Simulation summary

## amorphous SiO$_2$ with an areal fluorine density of 4.1 atoms/nm², etch step (*O)SiF3 + ClF3(g) → *OClF2 + SiF4(g) (ClF3 breaking the last Si-O back bond; once the site has reacted with 1 HF), reacting Si initially has nearest neighbors F at 1.56, 1.57 and 1.57 Å and O at 1.61 Å and loses its bond to the one at 1.61 Å, 1.45 nm² cell
HSE06-D3(BJ)//r2SCAN+rVV10 with a CCSD(T) cluster correction results
remark: not checked against measurements; a better way to the gas may need less; one patch of a glass that a learned potential made; one site of one small amorphous model; other bonds change too; the surface is metastable, as it has a lower form
desorption energy E$_{des}$ of the volatile product: 0.36 eV